Simulation summary

Compound & Symmetry & Case & Method & Remark & Result \\
\hline
Ta2Si & I4/mcm & stoichiometric crystal & RPBE + transition-state theory with r2SCAN vibrations & the same calculation in r2SCAN missed its lab check on diffusion in compounds; a lower path may exist & E$_{a}$(Si, ∥ c, 300 °C) for net transport, non-tracer 3.71 eV; log₁₀(D$_{c}$ / cm² s⁻¹) for net Si transport at 100 °C (non-tracer) -50.5; log₁₀(D$_{c}$ / cm² s⁻¹) for net Si transport at 300 °C (non-tracer) -33.0; log₁₀(D$_{c}$ / cm² s⁻¹) for net Si transport at 400 °C (non-tracer) -28.1 \\
lutetium monosilicide (LuSi) & No. 63 & off-stoichiometric, +0.2 at.% Si & r2SCAN + transition-state theory with r2SCAN vibrations & this method missed its lab check on diffusion in compounds; a lower path may exist & -d ln D/d(1/k$_{BT}$) at 300 °C, D being the net-transport (not tracer) diffusivity of Si along a 2.13 eV; log₁₀(D$_{a}$ / cm² s⁻¹) for net Si transport at 100 °C (non-tracer) -34.9; log₁₀(D$_{a}$ / cm² s⁻¹) for net Si transport at 300 °C (non-tracer) -24.9; log₁₀(D$_{a}$ / cm² s⁻¹) for net Si transport at 400 °C (non-tracer) -22.1; pre-exponential factor of the net-transport (not tracer) diffusion coefficient of Si along a 6e-07 cm²/s; V$_{a}$ of D_Si parallel to the a-axis (net-transport diffusivity, not tracer) 1.18 atomic volumes \\